Simulation summary

We ran r2SCAN+rVV10 on P21/c-phase Hf0.5Zr0.5O2 with 6.25% of cation sites La, 6.25% of cation sites Gd and 3.12% of O sites vacant to compensate charge (stress-free, one quasi-random Hf14Zr14La2Gd2O62 cell) and found that its unit-cell angle β is 98.1 ° and its volume per cation site is 35.54 Å³.

When monoclinic (P21/c) HfO2 with Ba on 6.25% of the cation sites and W on 6.25% of the cation sites (stress-free, one quasi-random Hf28Ba2W2O64 cell) is calculated with r2SCAN+rVV10, the unit-cell angle β is 97.5 ° and the volume per cation site is 35.68 Å³.